Substitutional Cr on the Al site in sapphire (Al2O3) (charge 0, spin 3/2, about C3 symmetry, nucleus: Al with 6 O at 1.85 to 1.97 Å, 2.8 Å from the atom with the most spin, mean of 3 alike) was studied in DD-PBE0 on HSE06 geometries, where its quadrupole coupling constant C_Q(²⁷Al) equals 1.65 MHz and its integrated spin magnetization in the atom's Voronoi volume equals 0.002 electrons.
Within DD-PBE0 on HSE06 geometries, a vacancy of Al next to interstitial H in wurtzite AlN [P63mc] (charge -1, spin 1/2, about Cs symmetry, nucleus: Al with 4 N at 1.87 to 1.90 Å, 1.87 Å from the atom with the most spin) is found to have a quadrupole coupling constant C_Q(²⁷Al) of 3.93 MHz and an integrated spin magnetization in the atom's Voronoi volume of 0.001 electrons.